DFT results

Crystal	Symmetry	Case	Theory	Theoretical band gap [eV]
GaO(100) surface	Immm	slab thickness = 9.8 Å	HSE06	1.88